First-principles data

cubic CO2 [Fd-3m]
functional: MACE-MPA-0+D3(BJ) (machine-learned potential)
B_0: 296 GPa
expt.: CO2 (I, Pa-3): bulk modulus 6.1 GPa

Pb2HfTiO6 [Pmm2]
functional: HSE06
calculated min. direct gap: 3.657 eV

monoclinic Sc2AlGaO6 [Cm], +1.2% biaxial strain in the (010) plane
functional: PBE
CBM effective mass: 0.54 m₀

rhombohedral Ce2CdHgO6 [R32], +3.6% biaxial strain in the (11-20) plane
functional: PBEsol
remark: doubtful
directionally averaged hole effective mass (harmonic mean): 3.212 m₀

Au2In [P63/mmc], at 2.5 GPa
functional: PBE
V/N: 19 Å3/atom

HfZrSe4, nanosheet, +2% uniaxial strain along a shortest lattice vector
functional: rVV10
CBM effective mass: 0.29 m₀

GeSe, sheet
functional: revPBE
CBM depth below vacuum: 3.3 eV

rhombohedral CrFeO3 [R32]
functional: PBE
lattice parameter a: 5.020 Å
cell length c: 13.67 Å
crystal density: 5.204 g/cc
average distance from each atom to its closest neighbor: 1.954 Å
shortest Cr nearest-neighbour distance: 1.951 Å
d_max from Cr to its first coordination shell: 2.030 Å
expt.: CrFeO3 (R-3c): density 5 g/cm³

hcp Nb
functional: r2SCAN
average DOS within approximately ±0.2 eV of the Fermi level: 1.267 states/eV per atom
mean magnitude of the group velocity on the Fermi surface: 5.145 10⁵ m/s

Cs2AuBiI6 [P4/mmm]
functional: MACE-MPA-0 (machine-learned potential)
V/N: 47 Å3/atom

tetragonal SrAl2ZrO6 [I-42m]
functional: SevenNet-l3i5 (machine-learned potential)
formation energy: -3.0 eV/atom

hexagonal GeSiC2 [P-6m2]
functional: PBE+D3(BJ)
static relative permittivity: 16